First-principles data

bare monoclinic HfO2(001), ordered monolayer of the phosphonic acid C4H11O3P (R-PO(OH)2 → RPO3H* + H*, R = butyl, H* on a surface anion), 2.53 molecules per nm², 2 per cell
functional: optB88-vdW on rev-vdW-DF2 geometries
remark: this kind of calculation missed its lab check; such changes were mostly too negative; protons moved, so the layer isn't quite the equation's product; includes a rearrangement of the surface
work function shift ΔΦ on coating (vacuum-level step, excluding band bending): -2.19 eV

YPt2B in P6222, r2SCAN structure
functional: r2SCAN + Boltzmann transport with a constant mean free path
remark: this method missed its lab check; the mean Hall coefficient's sign depends on the scattering that is assumed; the bands' parts of the mean Hall coefficient nearly cancel, so unequal scattering could change even its sign
low-field ordinary Hall constant at 295 K for a field applied along the a direction (positive if hole-like): 9.33 ×10⁻¹⁰ m³/C
ordinary weak-field Hall coefficient at 295 K with the field along the c axis (negative for electron-like carriers): 1.92 ×10⁻¹⁰ m³/C
ordinary R_H at 295 K (low-field limit, directional average, negative if electron-like): 6.86 ×10⁻¹⁰ m³/C

gas-phase dissociative electron attachment e⁻ + SiH3(NEt2) → SiH3⁻ + NEt2
functional: ωB97M-V//ωB97X-D3(BJ)
remark: not checked against measurements
thermochemical threshold E_th(0 K): 2.33 eV

Si-Si bond-breaking attack of HF2⁻(aq) on the SiH2(OH)-Si(SiH3)3 cluster model of silicon, 3 additional explicit water molecules, 1 M etchant, associative mechanism
functional: LC-ωPBE-D3(BJ)/SMD//B3LYP-D4
remark: this method missed its lab check
ΔG_RC relative to isolated reactants (T = 25 °C): 21.2 kJ mol⁻¹
ΔG‡(TS1) relative to separated reactants (Si–F formation + 2 H transfers, 25 °C): 50.6 kJ mol⁻¹
free-energy difference at 25 °C (first intermediate, an adduct, minus separated reactants): 30.8 kJ mol⁻¹
free energy of the Si–Si cleavage transition state TS2 at 25 °C relative to the reactants at infinite separation: 53.1 kJ mol⁻¹
ΔG(IM2) relative to isolated reactants (bond cleaved, new group on central atom, T = 25 °C): 39.4 kJ mol⁻¹
TS3 free energy referenced to the free reactants (H transfer, 25 °C): 49.4 kJ mol⁻¹

pristine Rh(111), S atom (in C4H9S; bonded to C, and to 3 Rh of the surface) of reacted BuSH (split into C4H9S (on Rh) and H (on Rh)), surface concentration Γ = 1.01 nm⁻²
functional: r2SCAN ΔSCF on r2SCAN+rVV10 geometries
remark: its lab check passed, but had no case like this; other products may be lower
BE(S 2p3/2) relative to the Fermi edge with single-line experimental calibration: 162.83 eV

gaseous ZnI2, name: zinc diiodide
functional: r2SCAN-D4//ωB97X-D3(BJ)
remark: this method's mean absolute error is over its lab check's limit
vertical ionisation energy (VIE): 9.22 eV

a shorted capacitor of tetragonal (P4mm) PbTiO3 (001) between Ag(001) electrodes, 17 cation planes thick, ending in TiO2, fcc Ag strained to fit the film, abrupt single-domain model
functional: PBEsol on r2SCAN+rVV10 geometries
remark: the same calculation in HSE06 missed its lab check; the electrode is strained by up to 5.0%; carriers spilled into the film in r2SCAN+rVV10, so barriers and fields reflect a pinned band edge, not the interface
electron barrier height for polarization directed away from the interface: 0.59 eV
n-type SBH (polarization into the interface): -0.50 eV
hole barrier height for polarization directed away from the interface: 1.00 eV
hole barrier Φ_h at the interface with positive bound polarization charge: 2.09 eV

Pd adatom on a freestanding 2H-MoTe2 monolayer
functional: r2SCAN+rVV10
q at E_F = E_VBM + E_g/2: 0.00 e

amorphous Ga2O3, O atom (bonded to 3 Ga; 1.54 Å from the defect) at interstitial H (charge -1; as a hydroxyl; nearest metals Ga at 2.4 Å, Ga at 2.5 Å, Ga at 2.5 Å, Ga at 2.6 Å and Ga at 2.7 Å)
functional: LAK on r2SCAN geometries
remark: such values missed their lab check; a learned potential made the glass; metals trap two of the electrons, and in HSE06 such forms are almost never as stable as charge +1; includes a lasting rearrangement of the glass
¹⁷O QCC (C_Q): 4.09 MHz

the gas-phase protolysis Ni(tmeda)Cl2 + CH3OH → Ni(tmeda)(CH3O)Cl + HCl, tmeda: tetramethylethylenediamine
functional: collision-limit rate theory on PW6B95-D3(BJ)//ωB97X-D3(BJ)
remark: the same calculation in ωB97M-V missed its lab check on rates; no saddle was found, and the real rate may be far lower
upper-bound log₁₀[k_∞(100 °C)/(cm³ molec⁻¹ s⁻¹)]: -24.5
upper-bound log₁₀[k_∞(200 °C)/(cm³ molec⁻¹ s⁻¹)]: -21.5
upper-bound log₁₀[k_∞(300 °C)/(cm³ molec⁻¹ s⁻¹)]: -19.5
upper-bound log₁₀[k_∞(400 °C)/(cm³ molec⁻¹ s⁻¹)]: -18.0

gaseous SnOI⁺, rearranged, cation of: iodooxotin
functional: ωB97M-V//ωB97X-D3(BJ)
lowest-energy spin multiplicity: 1

MoSi2 in I4/mmm, vacancy-mediated migration of Ni, on the Mo sublattice, in a pair with one Mo vacancy
functional: PBEsol on r2SCAN geometries
remark: the same calculation in r2SCAN missed its lab check; may not be converged with the cell's size; an upper bound
extrinsic diffusion activation energy (fixed vacancy concentration): 5.83 eV

W in Im-3m, B on an interstitial site at the 90° (edge) 1/2⟨111⟩ dislocation, b = 1/2⟨111⟩, line direction ⟨112⟩, slip plane (110), defect spacing of 7.7 Å along the line
functional: RPBE on PBEsol geometries
remark: the same calculation in r2SCAN missed its lab check
binding energy to the dislocation (positive = attractive): 2.64 eV

aqueous [Al(C2H5O7P2)(OH)(H2O)3]⁻, octahedral, singlet, ligand bound by 2 phosphoryl O, protonated at alcohol O and phosphoryl O; ligand, in any protonation state: 1-hydroxyethane-1,1-diphosphonate
functional: B3LYP-D4/C-PCM with no outer waters
O–H bond length for the most positively charged H: 0.972 angstrom
E_ZPE: 491.5 kJ mol⁻¹
co-ordination number of the aluminum centre: 6

aqueous Si-N bond scission in Si(NHSiH3)2(NH2)-NHSiH3 (a cluster representing silicon nitride) by HF in the presence of H3O⁺, associative mechanism, 3 additional explicit waters, preformed etchant complex at 1 mol/L
functional: PBE0-D3(BJ)/SMD//B3LYP-D4
remark: this method missed its lab check; in ωB97M-V/SMD it lies below a neighboring minimum, so is no barrier from that side
Gibbs energy ΔG of transition state 2 (transfer of hydrogen) relative to the infinitely separated reactants at 25 °C: -53.7 kJ mol⁻¹

gaseous Cu(allyl)2, name: bis(allyl)copper
functional: ωB97M-V//ωB97X-D3(BJ)
remark: spin-contaminated
C 2p component of the MO emptied upon vertical ionization: 84 %
Cu 3d component of the MO emptied upon vertical ionization: 12 %
r_rms of the orbital vacated on vertical ionisation: 2.1 angstrom

4H-SiC, O at the C position, 4H structure, h site of the C sublattice, defect charge +1, 1 unpaired e⁻, 1 × 10^20 defects per cm³, scattering by free carriers omitted, mean over directions
functional: r2SCAN + T-matrix and Boltzmann transport
remark: this method missed its lab check on dopants that give free carriers; the defect's scattering is probably a little low; leaves out scattering by the defect's spin or reorientation
lattice thermal conductivity κ_L at room temperature including only the force-constant perturbation of the defect: 216 W m-1 K-1

low-density amorphous InGaZnO4 (5.24 g/cm³), H atom (neighbours Zn at 1.65 Å (which has 3 O), In at 1.83 Å (4 O); nearest O at 2.75 and 2.96 Å) at an O vacancy holding one H (charge +1; as H on metal; the missing O was bonded to 2 In and 2 Zn; nearest metals Zn at 1.7 Å, In at 2.3 Å, Zn at 2.4 Å, In at 2.8 Å and Zn at 4.3 Å)
functional: LAK on r2SCAN geometries
remark: such values missed their lab check, which had only other elements; a learned potential made the glass; includes a lasting rearrangement of the glass
²H QCC (C_Q): 0.075 MHz
asymmetry parameter η of the electric field gradient tensor: 0.26

surface reaction MoF(ads) + H(ads) → Mo(ads) + HF(ads) on Mo(321)
functional: optB88-vdW//rev-vdW-DF2
remark: the same calculation in rev-vdW-DF2 missed its lab check
activation barrier with respect to the separately adsorbed reactants: 2.28 eV

Al in place of Hf paired with a vacancy of O at the 180° domain wall on (100) in polar orthorhombic (Pca21) Hf0.5Zr0.5O2, with the tetragonal pattern kept and the polar layers in register, cations ordered in planes that alternate along c, charge +1, defect at (0, 0, 0) and (0.25, -0.25, -0.25) of the non-polar parent's cell, 3-fold O site, one defect per 51 Å² of wall, wall moving with oxygen staying in its cation tetrahedron
functional: r2SCAN+rVV10
remark: not checked against measurements; depends on the cell's width
barrier to domain-wall motion in the defect-free reference, same wall area: 0.281 eV

rupture of the Si–O bond of Si(NH2)3-OSiH3 (a model cluster for silicon oxynitride) by a water molecule with the aid of H3PO4 in aqueous solution, 3 additional explicit water molecules, 1 M etchant, associative mechanism
functional: ωB97M-V/SMD//B3LYP-D4
remark: this method missed its lab check; in ωB97M-V/SMD it lies below a neighboring minimum, so is no barrier from that side
G_rel of the 3rd TS (2 H transfers, T = 25 °C, separated reactants as reference): 3.0 kJ mol⁻¹
ΔG(isolated reactants → H-transfer TS4) at 25 °C: -45.2 kJ mol⁻¹

the gas-phase reaction TaMeCl4 → TaMeCl3 + Cl
functional: PBE0-D3(BJ)
R(Ta-Cl_LG) in the reactant, LG = leaving group: 2.313 angstrom
total Wiberg-Mayer bond index to the leaving ligand: 0.95
relaxed force constant of the bond that breaks: 224 N/m
Bader fragment charge of the leaving ligand before dissociation: -0.56 e
electronic bond dissociation energy without fragment relaxation: 461 kJ mol⁻¹

SiO2/4H-SiC(11-20) interface, C atom (bonded to 4 Si at 1.82 to 1.88 Å; 1.8 Å from the defect's centre; 2.3 Å into the 4H-SiC from the interface) at a Si dangling bond (backed by three C) (charge 0; spin moment 1 μB; 0.8 Å into the 4H-SiC from the interface) in a stack
functional: PBEsol ΔSCF on HSE06 geometries
remark: atoms' shifts narrowly missed their lab check; one small model of the interface
initial-state contribution to the C 1s core-level shift relative to the same atom without the defect: 0.13 eV
core-hole screening contribution to the C 1s shift with respect to the same atom in the absence of the defect: -0.08 eV

quartz (SiO2) in P3221, C at the O position complexed with N at the O position, 0 charge state, S = 1/2, symmetry close to C1
functional: PBEsol on HSE06 geometries
total carbon spin population: 0.61 electrons
total nitrogen spin population: 0.19 electrons
total oxygen spin population: 0.11 electrons
total silicon spin population: 0.09 electrons

theta-Al2O3, H interstitial, charge 0, spin 1/2, about Cs symmetry, nucleus: Al with 6 O at 1.85 to 2.01 Å, 4.01 Å from the atom with the most spin, mean of 2 alike
functional: DD-PBE0 on HSE06 geometries
remark: this charge is never the stable one; the isotropic part lacks core polarization
a_iso(²⁷Al): 15.5 MHz
²⁷Al dipolar hyperfine coupling b (A_∥ = a_iso + 2b): 1.27 MHz

tetragonal (P42/nmc) Hf0.5Zr0.5O2 co-doped with Gd on 12.5% and Si on 6.25% of the cation sites, with compensating vacancies on 3.12% of the O sites, zero pressure, one Hf13Zr13Gd4Si2O62 SQS
functional: r2SCAN+rVV10
remark: the tetragonal cell is distorted, and is tetragonal only on average
effective coordination number of silicon: 4.0
average bond distance of Si to its bonded neighbors: 1.660 angstrom
effective coordination number of oxygen: 3.1
average bond distance of O to its bonded neighbors: 2.093 angstrom

V3B2 in P4/mbm
functional: r2SCAN
lattice parameter a: 5.701 angstrom
lattice constant c: 3.005 angstrom
expt.: a = 5.745, c = 3.032 Å (D5a, tetragonal)

GaN(0001) with adsorbed H, reaction Al(CH3)3(g) + H* → Al(CH3)2* + CH4(g) (exchange with a surface group; the molecule's C atom bonds to the surface group's H atom, and the rest of the molecule stays on the surface) at a surface Ga atom, 75% H coverage of the top-layer atoms, lateral cell area 1.05 nm²
functional: transition-state theory on ωB97M-V//r2SCAN+rVV10
remark: not checked against measurements; other bonds change too
log10 of the reaction rate per free site in s⁻¹ from the gas at 1 Torr and 700 °C: -4.2
log10 of the reaction rate per free site in s⁻¹ from the gas at 1 Torr and 900 °C: -3.5
log10 of the reaction rate per free site in s⁻¹ from the gas at 1 Torr and 1100 °C: -3.0

hydrogen-terminated silicon (110) with one Si-H bond per top-layer atom, etch step (*Si)(*SiH)SiF2 + H2O(g) → (*SiH)SiF2(OH) + *SiH (H2O breaking the Si-Si back bond; once the site has reacted with 1 HF), lateral cell size: 1.25 nm²
functional: transition-state theory on HSE06-D3(BJ)//r2SCAN+rVV10 with a CCSD(T) cluster correction
remark: r2SCAN+rVV10 missed its lab check on barriers; a higher saddle may lie on the way
log10 of the reaction rate per free site in s⁻¹ from the gas phase at 1 Torr and 25 °C: -12.5
log10 of the reaction rate per free site in s⁻¹ from the gas phase at 1 Torr and 250 °C: -6.3
log10 of the reaction rate per free site in s⁻¹ from the gas phase at 1 Torr and 600 °C: -2.9
log10 of the rate constant in s⁻¹ for reaction from the adsorbed state at 25 °C: -6.0
log10 of the rate constant in s⁻¹ for reaction from the adsorbed state at 250 °C: 1.1

reaction SiCl2N(CH3)2* → N(CH3)2* + SiCl2* on Si-terminated MnP-type RhSi(011) (axes b < a < c)
functional: harmonic transition-state theory on optB88-vdW//rev-vdW-DF2
remark: the same calculation in rev-vdW-DF2 missed its lab check on barriers
log10 k_f(200 °C) in s⁻¹: 9.1
log10 k_f(300 °C) in s⁻¹: 9.8
log10 k_f(400 °C) in s⁻¹: 10.3
lg(k_rev/s⁻¹) at 300 °C, site-normalised, unit coverages: 9.4

a-In–Ga–Zn–O with cation ratio In:Ga:Zn = 1:1:2, O atom (bonded to 2 In and 2 Zn; 3.44 Å from the defect) at interstitial H (charge +1; as a hydroxyl; nearest metals Zn at 2.4 Å, Zn at 2.6 Å, Zn at 2.9 Å, In at 2.9 Å and In at 3.4 Å)
functional: LAK on r2SCAN geometries
remark: such values missed their lab check; a learned potential made the glass
¹⁷O QCC (C_Q): 1.85 MHz

Cu2O in Pn-3m, Li on Cu's site
functional: DD-RSH-CAM
sole stable charge state: 0.00 e